At the HSE06-D3(BJ)//r²SCAN+rVV10 level, the etch step (*O)SiF3 + Cl2(g) → *OCl + SiClF3(g) (Cl2 breaking the last Si-O back bond; once the site has reacted with 1 HF) on (0001) face of alpha-quartz SiO2 bearing 9.7 geminal silanols per square nanometer (cell area 1.44 nm²) (remark: r2SCAN+rVV10 missed its lab check on barriers; a lower path may exist) shows an E(TS) − E(adsorbed reactants) of 3.29 eV, a transition-state energy relative to the separated reactants of 3.08 eV, a reverse activation energy relative to the adsorbed products of 1.93 eV and an effective barrier (largest energy rise from an earlier to a later state along the pathway, including desorption) of 3.29 eV. According to HSE06-D3(BJ)//r²SCAN+rVV10 with a CCSD(T) cluster correction, the reaction Si2H6(g) → Si2H5* + H* (dissociative adsorption) at two bonded surface atoms (bare Si and bare Si) on Si(110) surface with its remaining dangling bonds terminated by H (1.25 nm² supercell) (remark: r2SCAN+rVV10 missed its lab check on barriers) has a surface reaction barrier from the adsorbed reactant, E_act of 0.40 eV, a transition-state energy relative to the separated reactants of -0.11 eV, a reverse activation barrier Ea(rev) of 2.37 eV and an Ea,overall (largest energy increase from any state to a later one) of 0.40 eV.